YMnGeO<sub>5</sub> (P-1), neutral yttrium vacancy, 32 atoms per supercell, pure elements as reference by HSE06 (remark: doubtful: it includes the strain energy of another functional's geometry) => energy of formation 12.00 eV
Sc<sub>6</sub>As<sub>5</sub>Te (C2/m), neutral antisite tellurium on the scandium sublattice (site 2 of 2), 36 atoms per supercell, pure elements as reference by MS1 (remark: doubtful: it includes the strain energy of another functional's geometry) => energy of formation 5.05 eV
CaMg<sub>3</sub>O<sub>4</sub> (Pmmm), neutral native oxygen interstitial, 32 atoms per supercell, pure elements as reference by HSE06 => energy of formation 0.86 eV
AcIrCoO6 (P312), neutral Ac interstitial, 27-atom cell, from the pure elements by PBEsol => energy of formation -3.43 eV
SnGeSi<sub>4</sub> (I-4m2), neutral antisite germanium on the silicon sublattice (next to 2 Ge and 2 Si), 30 atoms per supercell, pure elements as reference by HSE06 (remark: doubtful: it includes the strain energy of another functional's geometry) => energy of formation -0.03 eV
Ca<sub>4</sub>PdAu<sub>2</sub>Ag (R-3m), neutral palladium vacancy, 32 atoms per supercell, pure elements as reference by LDA (remark: doubtful: it includes the strain energy of another functional's geometry) => energy of formation 1.42 eV
Zr<sub>3</sub>MoSi<sub>2</sub> (Pmc2<sub>1</sub>), neutral silicon vacancy (9-fold site), 24 atoms per supercell, pure elements as reference by PBEsol => energy of formation 3.36 eV
Ba<sub>2</sub>AlTe<sub>4</sub> (P2<sub>1</sub>/m), neutral tellurium vacancy (site 3 of 3), 28 atoms per supercell, pure elements as reference by PBEsol (remark: doubtful: the k-mesh, or the interpolation on it, may be too coarse) => energy of formation 1.03 eV
Mg<sub>3</sub>Zn<sub>2</sub>Sn (P4/mmm), neutral antisite zinc on the tin sublattice, 54 atoms per supercell, pure elements as reference by optB88-vdW (remark: doubtful: it includes the strain energy of another functional's geometry) => energy of formation 0.24 eV
ScHf<sub>3</sub>Ir<sub>12</sub> (P4/mmm), neutral iridium vacancy (site 1 of 5), 32 atoms per supercell, pure elements as reference by r2SCAN+D3(BJ)-ATM => energy of formation 2.78 eV
Nb<sub>4</sub>W<sub>3</sub> (P1), neutral tungsten vacancy (next to 9 Nb and 5 W), W-rich environment, 35 atoms per supercell by HSE06 (remark: doubtful: it includes the strain energy of another functional's geometry) => energy of formation 3.68 eV
TaNbMo5P7 (P3m1), neutral P interstitial, 42-atom cell, from the pure elements by r²SCAN => energy of formation 4.85 eV
MgZn6O7 (Cm), neutral O vacancy (site 2 of 7), 28-atom cell, from the pure elements by HSE06 => energy of formation 4.46 eV
Sn<sub>3</sub>Si<sub>2</sub> (Cm), neutral tin vacancy (site 5 of 6), Si-rich environment, 30 atoms per supercell by r2SCAN+SOC (remark: doubtful: it includes the strain energy of another functional's geometry) => energy of formation 1.47 eV
CdZn<sub>3</sub>Sn<sub>2</sub>O<sub>8</sub> (R-3m), neutral antisite cadmium on the tin sublattice, 28 atoms per supercell, pure elements as reference by r²SCAN => energy of formation 4.24 eV
KNa<sub>2</sub>Ag<sub>3</sub>P<sub>2</sub> (R-3m), neutral native sodium interstitial, 32 atoms per supercell, pure elements as reference by r²SCAN => energy of formation 1.16 eV
MgTaRuCo (F-43m), neutral Ta vacancy, 32-atom cell, from the pure elements by TM (remark: doubtful: it includes the strain energy of another functional's geometry) => energy of formation 4.98 eV
LiCa<sub>2</sub>NTe (P4/mmm), neutral copper interstitial defect, 30 atoms per supercell, pure elements as reference by r²SCAN => energy of formation 2.65 eV
Sc<sub>2</sub>CuGa<sub>2</sub> (P4/mbm), neutral antisite scandium on the gallium sublattice, 30 atoms per supercell, pure elements as reference by HSE06 (remark: doubtful: it includes the strain energy of another functional's geometry) => energy of formation 1.87 eV
InAlSe<sub>2</sub> (R3m), neutral antisite selenium on the aluminum sublattice, 28 atoms per supercell, pure elements as reference by r²SCAN => energy of formation 3.63 eV
Ti<sub>2</sub>V<sub>11</sub> (R-3m), neutral vanadium vacancy (16-fold site), V-rich environment, 52 atoms per supercell by HSE06 (remark: doubtful: it includes the strain energy of another functional's geometry) => energy of formation 5.12 eV
Zr<sub>4</sub>NbCN<sub>4</sub> (R3m), neutral nitrogen vacancy (site 1 of 4), 30 atoms per supercell, pure elements as reference by PBEsol (remark: doubtful: it relaxed to a cell whose proportions differ from the given one's by over 8%) => energy of formation 3.25 eV
CaPt3P (C2/m), neutral Ca vacancy, 30-atom cell, from the pure elements by MS-PBEl (remark: doubtful: it includes the strain energy of another functional's geometry) => energy of formation 3.87 eV
CaAgAl<sub>6</sub> (P4/mmm), neutral aluminum vacancy (5-fold site), 32 atoms per supercell, pure elements as reference by PBEsol => energy of formation 0.87 eV
In<sub>5</sub>GaP<sub>4</sub>Sb<sub>2</sub> (C222), neutral antisite indium on the phosphorus sublattice, 24 atoms per supercell, pure elements as reference by r²SCAN => energy of formation 2.10 eV
Sr<sub>2</sub>YRh<sub>4</sub>Sb<sub>3</sub> (P-4m2), neutral native strontium interstitial, 30 atoms per supercell, pure elements as reference by r²SCAN => energy of formation 3.25 eV
NaAg<sub>3</sub>HfS<sub>4</sub> (P-43m), neutral silver vacancy, 36 atoms per supercell, pure elements as reference by r²SCAN => energy of formation 1.23 eV
Pb<sub>3</sub>SSe<sub>2</sub> (P-1), neutral native lead interstitial, 24 atoms per supercell, pure elements as reference by PBEsol => energy of formation 2.73 eV
PtSeTe (P-3m1), neutral selenium vacancy, 24 atoms per supercell, pure elements as reference by PET-OMAD-S (machine-learned potential) (remark: doubtful: it includes the strain energy of another functional's geometry) => energy of formation 1.82 eV
V (Pm-3n), neutral single vacancy (12-fold site), 32 atoms per supercell, pure elements as reference by PET-OMAD-S (machine-learned potential) => energy of formation 2.05 eV
Mg<sub>4</sub>Pt<sub>5</sub>Sn<sub>6</sub> (Cm), neutral platinum vacancy (site 1 of 5), 45 atoms per supercell, pure elements as reference by HSE06 (remark: doubtful: it includes the strain energy of another functional's geometry) => energy of formation 2.43 eV
Ca<sub>2</sub>Zn<sub>4</sub>GeSi<sub>3</sub> (P-4m2), neutral calcium vacancy, 30 atoms per supercell, pure elements as reference by PBEsol => energy of formation 2.81 eV